LDA (VWN) gives CoAg (space group P-6m2) a N(E) within ~0.2 eV of E_F of 1.315 states/eV per atom, a ⟨v_F⟩ of 2.749 10⁵ m/s, a spin polarisation near the Fermi level of -76.28 % and a maximum spin magnetic moment on a single atom of 1.730 μ_B.
PBE+U gives rhombohedral PtB2CrO6 (space group R-3) a calculated E_CBM − E_VBM over the mesh k-points only (may exceed the true E_g, taken as 0 if below 0.1 eV) of 0.00 eV.
LDA gives orthorhombic Ta3NbGe4 (space group Pmmm) (remark: doubtful: it includes the strain energy of another functional's geometry) a formation enthalpy of 0.02 eV per atom.
r²SCAN+D3(BJ) predicts that MgSnSi2O7 (space group C2) has a formation enthalpy of -2.75 eV per atom.